Calculations on a sheet of Bi2O2BrI (P4mm) (1 layer) with HSE06+D3(BJ) (remark: doubtful) yield an ionization potential of 7.03 eV.

With HSE, we obtain for the (010) surface plane of Ni3Pt (C2/m) (7.8 Å thick) (remark: doubtful: it includes the strain energy of another functional's geometry) a surface energy of 1.88 J/m².

Calculations on O6SrV2 (C2/c) with vdW-DF2 yield a mean electron mass of 2.54 electron masses.

Calculations on the (100) surface plane of ordered Ga0.6Al0.4P (C2) (17.2 Å thick) with DFT-LDA yield a theoretical band gap of 1.29 eV.

With SevenNet-l3i5 (machine-learned potential), we obtain for Cd2CsKLi2O4 (Cm) a bulk modulus of 42 GPa.

With MACE-MPA-0 (machine-learned potential), we obtain for Co3CuAl4 (P4/mmm) a volume of 11.9 Å³ per atom.

With HSE, we obtain for CoTi2W (Cmmm) a theoretical band gap of 0.00 eV.

With PBEsol+DMFT, we obtain for the (100) surface of Tl2MnSiSe4 (I-42m) (7.9 Å film) (remark: not the ground state) a theoretical band gap of 1.21 eV.

With PET-MAD-S 1.6 (machine-learned potential), we obtain for the (110) surface of CuAlGe (F-43m) (4.1 Å film) a surface energy of 1.02 J/m².

With HSE, we obtain for the (010) surface plane of ordered CuTe0.5Se1.5 (Cc) (11.4 Å thick) a surface energy of 0.14 J/m².

Calculations on In2SeTi6 (Fm-3m) with HSE yield an energy of formation of -0.40 eV per atom.

With r2SCAN50, we obtain for AgNCO (R-3) a theoretical widest gap near the Fermi level of 7.277 eV and a theoretical gap between filled and empty levels of 7.277 eV.

With GGA-PBEsol, we obtain for Pb4SSe2Te (P4/mmm) an energy of formation of -0.47 eV per atom.

With HSE, we obtain for the (100) surface plane of FeRuTi6 (I4/mmm) (6.3 Å thick) a work function of 4.18 eV.

With r2SCAN+rVV10, we obtain for Pt2S3Se5V2 (P1) a lattice constant a of 3.547 Å, a lattice constant b of 5.860 Å and a lattice constant c of 12.09 Å.

Calculations on an atomically thin sheet of GaSe2 (P-1) (2 monolayers) with HISS yield a theoretical band gap of 1.85 eV.

Calculations on Al2CN3O2Ti8 (Cm) with HSE yield a density of states within about 0.4 eV of the Fermi level of 0.307 states/eV per atom.

Calculations on the (010) surface plane of Br2Cl4Rb2Zr (C2/m) (10.9 Å thick) with r²SCAN yield an electron affinity of 3.64 eV.

Calculations on PdRb2Se2 (Immm) with TASK yield a theoretical widest gap near the Fermi level of 1.382 eV and a theoretical gap between filled and empty levels of 1.382 eV.

Calculations on the (010) surface of Na6CdGe2 (C2/m) (10.4 Å film) with HSE12s (remark: doubtful: it includes the strain energy of another functional's geometry) yield a surface energy of 0.41 J/m².

Calculations on a Te substitutional on I in Br2ITl (P63/mmc) (1-in-8 replacement) with HSE06+SOC (remark: doubtful: differences from other cells or methods may come from unequal k-meshes, smearings or other settings) yield a theoretical widest gap near the Fermi level of 1.586 eV and a theoretical gap between filled and empty levels of 1.586 eV.

With HSE, we obtain for Mg substituting for Li in LiB6C (Amm2) (1 in 8) (remark: doubtful: it includes the strain energy of another functional's geometry) a substitution energy of 1.97 eV.

Calculations on the (001) surface plane of GeO6Ti2 (P42/mnm) (13.2 Å thick) with TASK yield an electron affinity of 3.71 eV.

With SevenNet-l3i5 (machine-learned potential), we obtain for the (11-20) surface plane of AgAu2Zn (R-3m) (8.6 Å thick) a surface energy of 0.85 J/m².

Calculations on a neutral Bi interstitial in BiCu6O8 (Fm-3m) (30-site supercell, all Δμ = 0 relative to the elemental phases) with r²SCAN yield a defect formation energy of 1.25 eV.

Calculations on CaCu3O6Sr2 (C2/m) with r²SCAN yield a density of 5.485 g/cm³, a mean distance to the nearest neighbour of 2.089 Å, a lattice constant a of 8.706 Å, a lattice constant b of 5.493 Å, a lattice constant c of 6.416 Å and a β of the conventional cell of 97.93 °.

With DFT-LDA, we obtain for a neutral In vacancy (site 2 of 6) in In8P7As (Amm2) (32-atom cell) (remark: doubtful) a net spin moment of the cell of 0.000 μB and a largest spin moment on one atom of 0.000 μB.

With GGA-PBEsol, we obtain for a Cd substitutional on Ag in AgCsS3Te (P21/c) (1-in-4 replacement) (remark: doubtful) a net spin moment of the cell of 1 μB.

Calculations on a W substitutional on Sr in Ca2PtSrY (P2/m) (1-in-6 replacement) with GGA-PBEsol yield a substitution energy of 4.27 eV.

Calculations on CoTa (P21/m) with DFT-LDA yield a density of states within about 0.4 eV of the Fermi level of 0.715 states/eV per atom.

With DFT-LDA, we obtain for an In substitutional on Sn in Al3Ca3Sn2Zn (P31m) (1-in-12 replacement) a density of states within about 0.4 eV of the Fermi level of 0.364 states/eV per atom.

With r2SCAN+D4, we obtain for neutral antisite Al on the Mg sublattice (site 1 of 2) in AlB8Mg3 (P6/mmm) (48 atoms per supercell) a density of states within about 0.4 eV of the Fermi level of 0.160 states/eV per atom.